Calculated properties

A surface Co atom (bonded to 9 Co, and to 2 C of the adsorbate; 0.2 Å above the adsorbate-free surface's top heavy atom) beside the adsorbed product of the step ZnEt* → Zn* + Et* (earlier: ZnEt2 dissociates at its bond to Et) on bare (0001)-oriented cobalt surface (coverage 1.19 per nm²) was studied in RPBE ΔSCF on r2SCAN+rVV10 geometries (remark: its lab check passed, but had no case like this; the product may have lower forms; about the mean of a spin-split line), where its Co 2p3/2 CLS relative to the substrate component equals -0.14 eV.
A surface Co atom (bonded to 7 Si, and to Al of the adsorbate; 0.6 Å below the adsorbate-free surface's top heavy atom) beside intact adsorbed Al(NMe2)3 on bare CoSi2(111), ending in a Si-Co-Si trilayer (coverage 0.91 per nm²) was studied in r2SCAN ΔSCF on r2SCAN+rVV10 geometries (remark: its lab check passed, but had no case like this), where its Co 2p3/2 CLS relative to the substrate component equals 0.03 eV, its Co 2p3/2 initial-state shift vs. the substrate line equals 0.06 eV and its final-state term of ΔEB(Co 2p3/2) relative to the substrate peak equals -0.03 eV.